Calculated properties

[optB88-vdW on rev-vdW-DF2 geometries] (111) face of bare aluminum, ordered monolayer of the sulfonic acid C4H10O3S (R-SO3H → RSO3* + ½ H2, R = butyl), 4.15 molecules per square nanometre, with 2 in the computational cell (remark: not checked against measurements; noisy by about 0.05 eV): work function of the surface without the monolayer = 4.21 eV
[rev-vdW-DF2] (0001) face of bare titanium, ordered monolayer of the carboxylic acid C9H18O2 (R-COOH → RCOO* + ½ H2, R = octyl), 3.85 molecules per square nanometre, with 2 in the computational cell (remark: not checked against measurements; r2SCAN+rVV10's magnetism here may be an artefact): work function of the surface without the monolayer = 4.59 eV
[rev-vdW-DF2] bare tetragonal W2N(001), of the β-Mo2N type, ordered monolayer of the carboxylic acid C9H18O2 (R-COOH → RCOO* + ½ H2, R = octyl), 5.46 molecules per nm², 1 per cell (remark: not checked against measurements): work function of the surface without the monolayer = 4.23 eV
[BEEF-vdW on rev-vdW-DF2 geometries] bare RuO2(110), ordered monolayer of the phosphonic acid C6H7O3P (R-PO(OH)2 → RPO3H* + H*, R = phenyl, H* on a surface anion), 3.4 molecules per nm², 2 per cell (remark: not checked against measurements; r2SCAN+rVV10's magnetism here may be an artefact): work function of the surface without the monolayer = 5.79 eV
[BEEF-vdW on rev-vdW-DF2 geometries] bare Ta(110), ordered monolayer of the carboxylic acid C3H6O2 (R-COOH → RCOO* + ½ H2, R = ethyl), 5.21 molecules per nm², 2 per cell (remark: not checked against measurements): work function of the surface without the monolayer = 5.00 eV
[r2SCAN+rVV10 on rev-vdW-DF2 geometries] (111) face of bare iridium, ordered monolayer of the phosphonic acid C12H27O3P (R-PO(OH)2 → RPO3* + H2, R = dodecyl), 3.93 molecules per square nanometre, with 1 in the computational cell (remark: not checked against measurements): work function of the surface without the monolayer = 5.63 eV
[optB88-vdW on rev-vdW-DF2 geometries] bare Re(0001), ordered monolayer of the amine C4H11N (R-NH2 → RNH2*, R = butyl), 5.08 molecules per nm², 1 per cell (remark: not checked against measurements; noisy by about 0.05 eV): work function of the surface without the monolayer = 5.25 eV
[BEEF-vdW on rev-vdW-DF2 geometries] bare W(110), ordered monolayer of the carboxylic acid C7HF5O2 (R-COOH → RCOO* + ½ H2, R = pentafluorophenyl), 2.83 molecules per nm², 1 per cell (remark: not checked against measurements): work function of the surface without the monolayer = 5.07 eV
[optB88-vdW on rev-vdW-DF2 geometries] bare TiC(100), ordered monolayer of the thiol C18H38S (R-SH → RS* + ½ H2, R = octadecyl), 5.36 molecules per nm², 1 per cell (remark: not checked against measurements; noisy by about 0.05 eV): work function of the surface without the monolayer = 4.69 eV
[optB88-vdW on rev-vdW-DF2 geometries] pristine RuAl(110), ordered monolayer of the thiol C11H25NS (R-SH → RS* + ½ H2, R = 11-aminoundecyl), 3.99 molecules per square nanometre, with 1 in the computational cell (remark: not checked against measurements; r2SCAN+rVV10's magnetism here may be an artefact; noisy by about 0.05 eV): work function of the surface without the monolayer = 4.92 eV
[rev-vdW-DF2] bare Mo2N(001) in its β phase, ordered monolayer of the thiol C12H26S (R-SH → RS* + ½ H2, R = dodecyl), 5.54 molecules per square nanometre, with 1 in the computational cell (remark: not checked against measurements; r2SCAN+rVV10's magnetism here may be an artefact): work function of the surface without the monolayer = 4.14 eV
[rev-vdW-DF2] (111) face of bare nickel, ordered monolayer of the thiol C6H6S (R-SH → RS* + ½ H2, R = phenyl), 3.21 molecules per square nanometre, with 1 in the computational cell (remark: not checked against measurements): work function of the surface without the monolayer = 5.36 eV